Q: What does r²SCAN+rVV10 give for the band of the O-H stretch of OH bonded to Hf (the 2nd highest in wavenumber of 3 such; one mode per cell) at the reacting site before the step Hf-O-H* + SiH(NMe2)3 → Hf-O-SiH(NMe2)2* + HNMe2 (earlier: HfCl4 binds at O-H and loses Cl as HCl, then H2O replaces the grafted group's Cl with OH, releasing HCl (three times)) on α-cristobalite SiO2(101) with 4.9 single silanols per nm² (1.6 nm² cell) (remark: such values missed their lab check in r2SCAN+rVV10)?
A: The harmonic wavenumber is 3852 cm-1, the anharmonic wavenumber (Morse estimate) is 3667 cm-1 and the harmonic wavenumber with D in place of H is 2806 cm-1.